DFT results

DFT-PBEsol gives a neutral missing Pd atom (site 3 of 4) in Pd₉ZrSb₂ in P4/mmm, #123 (simulation box of 24 atoms) a density of states within about 0.4 eV of the Fermi level of 0.482 states/eV per atom.